DFT results

Compound	Symmetry	Case	Functional	Ordering energy ΔE_ord from a machine-learned interatomic potential, in cells optimised with that potential and not with DFT [meV/atom]
rhombohedral ordered Hf0.75Zr2.25O	R32	pair: Hf Zr	a learned potential, in random cells that it relaxed and DFT didn't	0.0